formula & symmetry & functional & theoretical density [g/cm3] & energy relative to competing phases [meV/atom] & E$_{coh}$ per atom [eV atom⁻¹] & total density of states (TDOS) at E$_F$ [per eV per atom] \\
\hline
Co$_3$Pt & Pmm2, orthorhombic & r2SCAN & 12.78 & 71 & 5.01 & 0.67 \\